## α-quartz SiO2 [P3221], S on O's site next to Sn on Si's site
HSE06 hybrid DFT results
remark: S_O–Sn_Si(+3) may not be converged
metastable (3+/2+) thermodynamic transition level above the valence band edge: 1.37 eV
metastable (3+/2+) thermodynamic transition level below the conduction band edge: 6.41 eV

## SrSnTeO6 [P312], Al on Sn's site
r2SCAN with HSE06 band edges results
remark: further charges may be stable
(0/-) thermodynamic transition level above the valence band edge: 1.86 eV
(0/-) thermodynamic transition level below the conduction band edge: 2.73 eV

## vanadium(V) oxide [C2/m], point defect Vac_V, in equilibrium with the phases into which the crystal would decompose
r2SCAN+rVV10 with HSE06 band edges results
remark: further charges may be stable
formation energy at the VBM for charge state -5: 18.45 eV

## dimolybdenum carbide [P-31m], dilute Ag dopant
r2SCAN meta-GGA results
remark: it replaces Mo; with a chemical potential of -0.02 eV for the replaced atom
heat of solution ΔH_sol from the pure element: 2.49 eV